Computed values

Crystal & Symmetry & Case & Method & Remark & Energy of formation [eV] \\
\hline
CsB3H3 & Fm-3m & neutral Cu interstitial, 28-atom cell, from the pure elements & HSE06 & doubtful: it includes the strain energy of another functional's geometry & 3.92 \\
SnHfNb2S8 & P2/m & neutral Sn-on-S antisite (next to 1 Nb and 2 Sn), 24-atom cell, from the pure elements & rVV10 & - & 1.14 \\
AuCu₁₄Zn intermetallic & Amm2, no. 38 & neutral Cu vacancy (site 1 of 7), 48 atoms per supercell, pure elements as reference & r2SCAN+SOC & doubtful: it includes the strain energy of another functional's geometry & 1.22 \\
In3NP2 & P3m1 & neutral In vacancy (next to 1 N), under +0.8% of biaxial strain in the (0001) plane ({111} on the underlying cubic axes), 24-atom cell, from the pure elements & SevenNet-0 (machine-learned potential) & - & 2.17 \\
Zr₃Ge₃N₈ & Imm2, no. 44 & neutral N vacancy (next to 3 Ge and 1 Zr), 28 atoms per supercell, pure elements as reference & LDA & doubtful: it includes the strain energy of another functional's geometry & 1.88 \\
Hf₄Zr₂C₃N₃ & Pmm2, no. 25 & neutral Hf vacancy (site 3 of 4), 24 atoms per supercell, pure elements as reference & r2SCAN & - & 6.21 \\
iridium indium oxide (IrInO₄) & P2/c, no. 13 & neutral Ir vacancy, 24 atoms per supercell, pure elements as reference & rev-vdW-DF2 & doubtful: it includes the strain energy of another functional's geometry & 5.80 \\
filled skutterudite BaOs₄Sb₁₂ & - & neutral Sb vacancy, 34 atoms per supercell, pure elements as reference & PBEsol & - & 2.97 \\